DFT results

When InGaSeTe [R3m] is calculated with PBE+D3(BJ), the lowest zone-centre optic mode frequency (negative when imaginary) is 40.79 cm-1.
When Ge substituting for B (site 3 of 5) in GaB5P3As3 [P3m1] (1 in 15) is calculated with DFT (PBEsol), the average DOS within approximately ±0.4 eV of the Fermi level is 0.159 states/eV per atom.
When the Ti3CN2 (001) surface [Immm] (4.5 Å film) is calculated with PET-MAD-S 1.6 (machine-learned potential), the γ_surf is 3.3 J/m^2.
When a (11-20)-oriented surface of yttrium scandium indium nitride (YScInN3) [P3m1] (8.4 Å film) is calculated with DFT (PBE), the calculated band-gap energy is 0.7 eV.
When a slab model of the (111) surface of Sn (about 8 Å thick, with Sb for the outermost Sn) is calculated with DFT (PBEsol), the average distance from each atom to its closest neighbor is 3.300 Å, the thickness between the outermost atoms is 5.352 Å and the distance from a substituent to the closest unsubstituted atom of the slab is 3.300 Å.
When vacancy-ordered double perovskite Cs2SnBr6 [Fm-3m] is calculated with r2SCAN meta-GGA, the enthalpy of formation is -1.6 eV/atom.
We ran rev-vdW-DF2 on a neutral Sn vacancy (V_Sn) in SnBiSbTe4 [R3m] (28-atom cell, from the pure elements) and found that its formation energy is 1.3 eV.
We ran PET-MAD-S 1.6 (machine-learned potential) on In2Al4Ga2As5N3 [Pm] and found that its longitudinal sound velocity v_l (polycrystalline) is 5.542 km s⁻¹, its polycrystalline transverse sound velocity is 3.083 km s⁻¹ and its Debye temperature from elastic wave velocities is 385.3 K.